We ran r2SCAN+D3(BJ) on monoclinic TiTe₂S (#11) and found that its formation energy from the elements is -0.8 eV per atom.
We ran r2SCAN-L on Ba2CaLaSb2 (P-4m2) and found that its formation energy from the elements is -0.9 eV per atom.
When monoclinic InScAlN₃ (#10) is calculated with MACE-MPA-0 (machine-learned potential), the formation energy from the elements is -0.8 eV per atom.
When tetragonal AgMgCsTe₂ (#119) is calculated with PET-OMAD-S+D3(BJ) (machine-learned potential), the formation energy from the elements is -0.8 eV per atom.
When TaAuCu (P-6m2) is calculated with r2SCAN+rVV10, the formation energy from the elements is 0.0 eV per atom.
When hexagonal InZnHf (#194) is calculated with hybrid DFT (HSE06) (remark: doubtful: it includes the strain energy of another functional's geometry), the formation energy from the elements is -0.2 eV per atom.
When monoclinic MoWNb₂C₄ (#8) is calculated with r2SCAN+SOC, the formation energy from the elements is -0.2 eV per atom.
We ran SevenNet-0 (machine-learned potential) on CsAuPbTe2 (Cmme) and found that its formation energy from the elements is -0.6 eV per atom.
When TiAuAl (P-6m2) is calculated with MACE-MPA-0 (machine-learned potential), the formation energy from the elements is -0.5 eV per atom.
When TaNb2MoP4 (P3m1) is calculated with optB86b-vdW, the formation energy from the elements is -0.9 eV per atom.
We ran DFT (r2SCAN) on Sr2MgZn (R3m) and found that its formation energy from the elements is -0.1 eV per atom.
We ran RPA@r2SCAN on trigonal Ni₂AlMo₃ (#156) and found that its formation energy from the elements is 0.1 eV per atom.
We ran r2SCAN+rVV10 on rhombohedral W₃Fe₅ (#155) and found that its formation energy from the elements is 0.2 eV per atom.
We ran DFT (r2SCAN) on trigonal SnW₃S₇Se (#156) (remark: doubtful: it includes the strain energy of another functional's geometry) and found that its formation energy from the elements is -0.6 eV per atom.
When tetragonal Ga₂Mn₄VTa (#139) is calculated with DFT-LDA (remark: doubtful: it includes the strain energy of another functional's geometry), the formation energy from the elements is 0.0 eV per atom.
We ran hybrid DFT (HSE06) on rhombohedral Pb₄K₃CsO₆ (#146) and found that its formation energy from the elements is -1.2 eV per atom.
We ran hybrid DFT (HSE06) on tetragonal ZnNaRbO₂ (#107) and found that its formation energy from the elements is -1.2 eV per atom.
When CaMn2O5 (Pmmn) is calculated with DFT (PBEsol), the formation energy from the elements is -2.0 eV per atom.
When orthorhombic Pb₄SSe₂Te (#25) is calculated with rev-vdW-DF2, the formation energy from the elements is -0.6 eV per atom.
When W2VC2Si (Cm) is calculated with DFT-LDA (remark: doubtful: it includes the strain energy of another functional's geometry), the formation energy from the elements is 0.0 eV per atom.
We ran SCAN+rVV10 on Ga2AlBN4 (P-42m) and found that its formation energy from the elements is -0.9 eV per atom.
When rhombohedral Al₄GaSb₃As₂ (#160) is calculated with DFT (r2SCAN), the formation energy from the elements is -0.3 eV per atom.
When TiSi2S6 (P-31m) is calculated with MS1, the formation energy from the elements is -0.6 eV per atom.
We ran r2SCAN+D3(BJ)-ATM on tetragonal potassium metaborate (#122) and found that its formation energy from the elements is -2.3 eV per atom. When KBO2 (phase not stated) is measured, the formation enthalpy is -2.578 eV/atom (single crystal, 298.15 K, extrapolated from K2O-B2O3 mixtures of lower K2O content, solution calorimetry).